oxygen adsorbed on Ti(0001) / RPA (GPAW, free layers: 2, layers: 4) / O adsorption energy at 1/4 ML coverage: -5.92 eV / differential O chemisorption energy (1/4 → 1/2 ML): -5.64 eV / differential O adsorption energy from 1/2 to 1 ML: -4.85 eV
oxygen on Ni(111) at +8% strain / r²SCAN (VASP, free layers: 2, k points: 12, layers: 4) / O adsorption energy at 1/4 ML coverage: -2.93 eV / differential O chemisorption energy (1/4 → 1/2 ML): -2.25 eV / differential O adsorption energy from 1/2 to 1 ML: -1.01 eV / Φ(1/4 ML) − Φ(clean): 0.82 eV
oxygen adsorbed on a single atomic layer of rhodium on platinum (111) / HSE06 (our DFT code) / O adsorption energy at 1/4 ML coverage: -2.55 eV / differential O chemisorption energy (1/4 → 1/2 ML): -2.11 eV / differential O adsorption energy from 1/2 to 1 ML: -1.74 eV / Φ(1/4 ML) − Φ(clean): 0.24 eV
oxygen adlayer on a W(110) slab strained by -4.9% / HSE06 (our DFT code) / O adsorption energy at 1/4 ML coverage: -4.05 eV / differential O chemisorption energy (1/4 → 1/2 ML): -3.88 eV / differential O adsorption energy from 1/2 to 1 ML: -3.41 eV
oxygen adlayer on a Cu(111) slab strained by +2.7% / the mean of r²SCAN and BEEF-vdW / O adsorption energy at 1/4 ML coverage: -1.67 eV / differential O chemisorption energy (1/4 → 1/2 ML): -0.455 eV / differential O adsorption energy from 1/2 to 1 ML: 0.951 eV / Φ(1/4 ML) − Φ(clean): 1.01 eV / perpendicular O–substrate stretch at θ = 1/4 ML: 431 cm-1 / E(swapped) − E(unswapped) for the top two layers under oxygen: 0.00 eV/atom
oxygen adlayer on a Pd(111) slab strained by -3% / the mean of r²SCAN and BEEF-vdW / O adsorption energy at 1/4 ML coverage: -1.18 eV / differential O chemisorption energy (1/4 → 1/2 ML): -0.331 eV / differential O adsorption energy from 1/2 to 1 ML: 1.09 eV / Φ(1/4 ML) − Φ(clean): 0.55 eV / perpendicular O–substrate stretch at θ = 1/4 ML: 479 cm-1 / E(swapped) − E(unswapped) for the top two layers under oxygen: 0.00 eV/atom
oxygen on a monolayer of Re on Ta(110) at -4.8% strain / PET-MAD (a learned potential) / O adsorption energy at 1/4 ML coverage: -4.56 eV / differential O chemisorption energy (1/4 → 1/2 ML): -4.16 eV / differential O adsorption energy from 1/2 to 1 ML: -3.43 eV / perpendicular O–substrate stretch at θ = 1/4 ML: 483 cm-1
O-covered Al monolayer on Al/V(110) under a strain of -0.6% / PET-MAD (a learned potential) / O adsorption energy at 1/4 ML coverage: -5.46 eV / differential O chemisorption energy (1/4 → 1/2 ML): -5.17 eV / differential O adsorption energy from 1/2 to 1 ML: -5.55 eV / perpendicular O–substrate stretch at θ = 1/4 ML: 464 cm-1
O/Ni/Cu/Ni(111) at +2% strain / the mean of r²SCAN and BEEF-vdW / O adsorption energy at 1/4 ML coverage: -2.70 eV / differential O chemisorption energy (1/4 → 1/2 ML): -1.66 eV / differential O adsorption energy from 1/2 to 1 ML: -0.089 eV / Φ(1/4 ML) − Φ(clean): 0.77 eV / perpendicular O–substrate stretch at θ = 1/4 ML: 497 cm-1 / E(swapped) − E(unswapped) for the top two layers under oxygen: 0.39 eV/atom
oxygen adlayer on a Nb(110) slab strained by -4% / PET-MAD (a learned potential) / O adsorption energy at 1/4 ML coverage: -5.72 eV / differential O chemisorption energy (1/4 → 1/2 ML): -5.29 eV / differential O adsorption energy from 1/2 to 1 ML: -4.75 eV / perpendicular O–substrate stretch at θ = 1/4 ML: 492 cm-1
oxygen adsorbed on Pt(111) / r²SCAN (our DFT code, four layers) / O adsorption energy at 1/4 ML coverage: -1.22 eV / differential O chemisorption energy (1/4 → 1/2 ML): -0.682 eV / differential O adsorption energy from 1/2 to 1 ML: 0.524 eV / Φ(1/4 ML) − Φ(clean): 0.088 eV / perpendicular O–substrate stretch at θ = 1/4 ML: 471 cm-1
O-covered Pt monolayer on Pt/Ag(111) under a strain of +4% / PET-MAD (a learned potential) / O adsorption energy at 1/4 ML coverage: -2.83 eV / differential O chemisorption energy (1/4 → 1/2 ML): -2.39 eV / differential O adsorption energy from 1/2 to 1 ML: -1.52 eV / perpendicular O–substrate stretch at θ = 1/4 ML: 349 cm-1
oxygen adlayer on a Fe(110) slab strained by +4% / r²SCAN (VASP) / O adsorption energy at 1/4 ML coverage: -3.64 eV / differential O chemisorption energy (1/4 → 1/2 ML): -2.65 eV / differential O adsorption energy from 1/2 to 1 ML: -1.54 eV / Φ(1/4 ML) − Φ(clean): 0.50 eV / perpendicular O–substrate stretch at θ = 1/4 ML: 473 cm-1
oxygen on Li(110) / PET-MAD (a learned potential) / O adsorption energy at 1/4 ML coverage: -6.21 eV / differential O chemisorption energy (1/4 → 1/2 ML): -5.81 eV / differential O adsorption energy from 1/2 to 1 ML: -5.95 eV / perpendicular O–substrate stretch at θ = 1/4 ML: 298 cm-1
oxygen on a monolayer of Be on Cu(111) at -3% strain / PET-MAD (a learned potential) / O adsorption energy at 1/4 ML coverage: -5.49 eV / differential O chemisorption energy (1/4 → 1/2 ML): -6.26 eV / differential O adsorption energy from 1/2 to 1 ML: -6.13 eV / perpendicular O–substrate stretch at θ = 1/4 ML: 404 cm-1
oxygen adlayer on a Re(0001) slab strained by +2% / the mean of r²SCAN and BEEF-vdW / O adsorption energy at 1/4 ML coverage: -3.70 eV / differential O chemisorption energy (1/4 → 1/2 ML): -3.56 eV / differential O adsorption energy from 1/2 to 1 ML: -3.08 eV / perpendicular O–substrate stretch at θ = 1/4 ML: 523 cm-1 / E(swapped) − E(unswapped) for the top two layers under oxygen: 0.00 eV/atom